Computed values

## 16-formula-unit anatase TiO$_{2}$ cell containing 1 substitutional B_Ti and 1 interstitial H_i, lowest arrangement found, stress-free, space group P1
r2SCAN+rVV10 results
remark: not checked against measurements
ECoN(B): 3
greatest distance of any B atom from its ideal site: 1.13 Å
greatest distance of any O atom from its ideal site: 0.40 Å
average H–ligand bond length: 0.996 Å
shortest bond distance involving hydrogen: 0.996 Å
ECoN(H): 1